| Compound | Space group | Case | Method | Uniaxial tensile stress (negative in compression) [GPa] |
|---|---|---|---|---|
| NiS | Fm-3m | uniaxial ε_[111] = +4.5%, ε⊥ = 0 | PBE | 6.381 |
| Y2CdZrO6 | P2_1/c | uniaxial ε_[100] = +3%, ε⊥ = 0 | PBE | 2.476 |
| Ba3TaTi2O9 | P4/mmm | +3% uniaxial deformation along [110] | PBE | 7.181 |
| KIr4O8 | I4/m | +2% uniaxial strain along [001], other dimensions held | PBE | 7.667 |
| BiSbTe3 | P2/m | +3% uniaxial deformation along [010] | PBE+D3(BJ) | 1.450 |
| Hg11Ga4P4Cl16 | C2/m | +2% uniaxial strain along [001], other dimensions held | LDA | 1.138 |
| SnGeSi2O8 | C2 | -1.6% uniaxial deformation along [100] | rigid-ion Morse (force field) | -0.357 |
| ordered W0.75Mo0.25O3 | I4mm | uniaxial ε_[110] = +2%, ε⊥ = 0 | LDA | 6.846 |